1. CaAc₂ZrO₆ (#14): DFT (r2SCAN) average atomic basin volume of calcium from Bader analysis 11.1 Å3, average atomic basin volume of actinium from Bader analysis 21.7 Å3, average atomic basin volume of zirconium from Bader analysis 9.9 Å3, average atomic basin volume of oxygen from Bader analysis 14.8 Å3
2. Ac₂BiH₃ (#12): hybrid DFT (HSE06) calculated bandgap 1.15 eV
3. SmAuAs2 (Cmce): DFT (r2SCAN) formation energy from the elements -0.87 eV per atom
4. Ni₂RhInB (#123): DFT (r2SCAN) ρ × λ (worst axis) 13.8 ×10⁻¹⁶ Ω m²
5. La₅Cu₂Zn (#140): DFT (r2SCAN) C11 61.2 GPa, C12 35.6 GPa, C13 29.9 GPa, C33 46.8 GPa, C44 17.1 GPa, C66 13.6 GPa
6. CrZn2Ga (P4/mmm): DFT (r2SCAN) electron occupation of the 3d subshell per chromium atom 5.3, EF-referenced center of mass of the occupied Cr 3d partial DOS -2.23 eV, electron occupation of the 3d subshell per zinc atom 9.9, EF-referenced center of mass of the occupied Zn 3d partial DOS -7.90 eV, electron occupation of the 4s subshell per gallium atom 1.4, EF-referenced center of mass of the occupied Ga 4s partial DOS -7.20 eV
7. C₁₂H₂₁NO₃S (#4): hybrid DFT (HSE06) calculated bandgap 6.17 eV
8. La₂CuSi (#38): DFT (r2SCAN) C44 19.0 GPa, C55 18.4 GPa, C66 36.5 GPa
9. CaMg₁₄Ti (#6): DFT (r2SCAN) average Bader charge of Ca 1.13 e, average Bader charge of Mg 0.05 e, average Bader charge of Ti -1.76 e
10. BaTiIrO₆ (#149): r2SCAN shifted to the HSE06 gap calculated absorption threshold measured from the band-gap energy 0.09 eV, photon energy hν at the 10 per micron onset of direct absorption 2.30 eV, direct absorption coefficient at 589 nm 1.2 per μm, theoretical maximum power conversion efficiency of a 0.5 μm thick solar cell from direct absorption 19.5 %
11. CaMgIr₂Ga₂ (#164): DFT (r2SCAN) average Bader charge of Ca 1.44 e, average Bader charge of Mg 1.61 e, average Bader charge of Ir -1.69 e, average Bader charge of Ga 0.17 e
12. Rb₃PrAc₂Se₆ (#12): r2SCAN+rVV10 average Bader charge of Rb 0.79 e, average Bader charge of Pr 1.91 e, average Bader charge of Ac 2.00 e, average Bader charge of Se -1.38 e
13. Ca₂AuAl₃ (#194): DFT (r2SCAN) average volume per atom 20.5 Å³ per atom
14. RaBPO₅ (#154): hybrid DFT (HSE06) calculated direct band gap 7.12 eV, calculated band gap in the presence of spin-orbit coupling 7.12 eV, calculated minimum vertical band gap in the presence of SOC 7.12 eV
15. TiAuGa (#194): DFT (r2SCAN) magnitude of the Ti spin magnetic moment with spin-orbit coupling 0.86 μB
16. NaPuTe₂ (#166): hybrid DFT (HSE06) calculated direct band gap 1.97 eV